{"formula": "Y8TeSeS8", "sg": "No. 2", "xc": "MACE-MPA-0 (machine-learned potential)", "formation energy per atom [eV/atom]": -1.96}
{"formula": "Y2IrIn", "sg": "No. 123", "xc": "GGA-PBEsol", "atomic volume [Å³/atom]": 22.6}
{"formula": "Al3NP2", "sg": "Imm2", "case": "Ge substituting for N, 1 in 9", "xc": "OFR2", "total spin magnetic moment of the cell [μB]": 0.919, "maximum spin magnetic moment on a single atom [μB]": 0.221}
{"formula": "Al6AsSb5 (100) surface", "sg": "No. 5", "case": "19.3 Å thick", "xc": "TPSS", "valence band maximum below the vacuum level [eV]": 4.94}
{"formula": "GaAl4PSb4", "sg": "Imm2", "case": "(100) surface, 8.5 Å film", "xc": "WC", "calculated electronic band gap [eV]": 0.91}
{"formula": "Sr2Pt3AuGa4", "sg": "C222", "case": "Ge substituting for Ga (site 1 of 3), 1 in 12", "xc": "BEEF-vdW", "substitution energy E_sub [eV]": 0.24}
{"formula": "Ru4Al5Ge", "sg": "No. 65", "xc": "DFT-LDA", "remark": "doubtful: it includes the strain energy of another functional's geometry", "formation energy referenced to the I4/mmm phases of Ru2Al3 and Ru2Ge3 [meV atom⁻¹]": -19.44}
{"formula": "Cu5Al (10-10) surface", "sg": "No. 189", "case": "7.6 Å thick", "xc": "vdW-DF3-opt2", "vacuum work function [eV]": 4.84}
{"formula": "CsYCdBr6 (11-20) surface", "sg": "No. 149", "case": "14.3 Å thick", "xc": "SOGGA", "E_vac − E_CBM [eV]": 3.70}
{"formula": "Fr2ThI6", "sg": "No. 164", "xc": "HISS", "calculated electronic band gap [eV]": 4.39}
{"formula": "YZr4N4 (001) surface", "sg": "No. 87", "case": "4.5 Å thick", "xc": "r2SCAN+D3(BJ)-ATM", "γ_surf [J m⁻²]": 1.72}
{"formula": "CaZnSn (110) surface", "sg": "No. 216", "case": "7.0 Å thick", "xc": "HSE06 hybrid DFT", "valence band maximum below the vacuum level [eV]": 3.96}
{"formula": "Ti2Co3Ni4Al5", "sg": "No. 99", "case": "Li_Ni center (site 3 of 4), Li doping level: 12.5%", "xc": "GGA-PBEsol", "DOS within ~0.4 eV of E_F [states/eV per atom]": 0.683}
{"formula": "RaSr3S4", "sg": "Cmmm", "case": "neutral Sr vacancy (site 1 of 2), 32-atom cell, from the pure elements", "xc": "r2SCAN+D4", "ΔE_f [eV]": 8.34}
{"formula": "Hf5PtZn4 (101) surface", "sg": "No. 123", "case": "12.9 Å thick", "xc": "r2SCAN meta-GGA", "mean nearest-neighbour distance [Å]": 2.769, "film thickness (nucleus to nucleus) [Å]": 12.36, "minimum nearest-neighbour distance [Å]": 2.657}
{"formula": "VSn2O6", "sg": "No. 12", "xc": "r2SCAN meta-GGA", "magnetic moment per atom [μB per atom]": 0.11}
{"formula": "La2GaAl2Ge (11-20) surface", "sg": "No. 187", "case": "8.6 Å thick", "xc": "optB88-vdW", "calculated electronic band gap [eV]": 0.00}
{"formula": "NaLi2AsO4 (010) surface", "sg": "No. 31", "case": "10.4 Å thick", "xc": "HISS", "valence band maximum below the vacuum level [eV]": 8.14}
{"formula": "GdCu2Si2 (100) surface", "sg": "No. 139", "case": "5.9 Å thick", "xc": "GGA-PBEsol", "vacuum work function [eV]": 4.20}
{"formula": "Co4Pd3", "sg": "P3m1", "xc": "r2SCAN meta-GGA", "lattice parameter a [Å]": 2.651, "lattice parameter c [Å]": 29.46}
{"formula": "LiO8", "sg": "P-1", "xc": "rVV10", "remark": "doubtful: a missing or small moment may come from starting with too little spin, or none", "lattice parameter a [Å]": 4.091, "unit-cell parameter b [Å]": 4.984, "lattice parameter c [Å]": 4.988}
{"formula": "Lu4C3", "sg": "No. 220", "xc": "GGA-PBEsol", "atomic volume [Å³/atom]": 15.2}
{"formula": "HfTiNi2Si2", "sg": "R3m", "case": "(11-20) surface, 4.0 Å film", "xc": "DFT-LDA", "valence band maximum below the vacuum level [eV]": 4.22}
{"formula": "Ga3B5N4As4", "sg": "No. 8", "case": "neutral Ga_As center (site 4 of 4), 32-atom cell, chemical potentials of the pure elements", "xc": "r2SCAN meta-GGA", "ΔE_f [eV]": -0.28}
{"formula": "ordered Zr0.5Ti0.5Mn2 (10-10) surface", "sg": "No. 164", "case": "4.1 Å thick", "xc": "LDA+SOC", "remark": "doubtful: it includes the strain energy of another functional's geometry", "γ_surf [J m⁻²]": 3.07}
{"formula": "Cu2Ni3Pd2", "sg": "Cm", "xc": "r2SCAN meta-GGA", "magnetic moment per atom [μB per atom]": 0.34}
{"formula": "CuPbF6", "sg": "No. 2", "case": "Ga_Cu center, 1 in every 4 substituted", "xc": "r2SCAN meta-GGA", "lattice parameter a [Å]": 5.249, "unit-cell parameter b [Å]": 5.215, "lattice parameter c [Å]": 5.621, "⟨d_NN⟩ (dopant site, 6-fold coordination) [Å]": 1.897, "per-atom volume change ΔV/V_0 [%]": 2.286}
{"formula": "MgCdZn2O4", "sg": "No. 111", "case": "Bi_Mg center, 1 in every 4 substituted", "xc": "PBEsol+D3", "substitution energy E_sub [eV]": 4.46}
{"formula": "GeSi8C", "sg": "No. 160", "xc": "GFN1-xTB (tight binding)", "DOS within ~0.4 eV of E_F [states/eV per atom]": 0.083}
{"formula": "Ba2SrPt7B2", "sg": "C2/m", "case": "neutral B vacancy, 36-atom cell", "xc": "HSE06 hybrid DFT", "DOS within ~0.4 eV of E_F [states/eV per atom]": 0.235}
{"formula": "ScMn2Al5", "sg": "No. 139", "case": "neutral V_Sc center, 32-atom supercell", "xc": "MS-B86bl", "DOS within ~0.4 eV of E_F [states/eV per atom]": 0.502, "spin polarisation near the Fermi level [%]": -19.39, "total spin magnetic moment of the cell [μB]": 22.45, "maximum spin magnetic moment on a single atom [μB]": 2.946}
{"formula": "ordered HgS0.5Se0.5 (110) surface", "sg": "No. 122", "case": "10.6 Å thick", "xc": "HISS", "valence band maximum below the vacuum level [eV]": 6.20}